{"formula": "amorphous InGaZnO4", "case": "O atom (neighbours Ga at 1.83 Å (which has 4 O), Zn at 1.94 Å (5 O), Zn at 2.05 Å (6 O), In at 2.61 Å (6 O)), defect-free, quenched sample 7, 1 eV broadening, energy scale calibrated to ZnO's measured peak", "xc": "r2SCAN with half a core hole", "remark": "such values missed their lab check; a learned potential made the glass", "onset of the O K-edge absorption (where the cross-section reaches 0.25 Mb) [eV]": 531.78, "centroid of the O K-edge absorption (over 528 to 548 eV) [eV]": 538.94, "peak energy of the O K-edge absorption (1st of 3 peaks) [eV]": 535.0, "peak energy of the O K-edge absorption (2nd of 3 peaks) [eV]": 536.6, "peak energy of the O K-edge absorption (3rd of 3 peaks) [eV]": 545.7}